Computed values

B3LYP gives Ba4PoTe3 [Pm-3m] a computed band gap of 2.66 eV.
B3PW91 predicts that Cd2Zn3Te5 [I-4m2] (in the unit cell of Mg2Zn3Te5) has a computed band gap of 2.16 eV. In the lab, Cd0.4Zn0.6Te (alloy, zinc blende, F-43m) shows an optical gap of 1.7 eV (film, direct; thermally evaporated, annealed at 400 C in Ar, UV-VIS-NIR spectroscopy).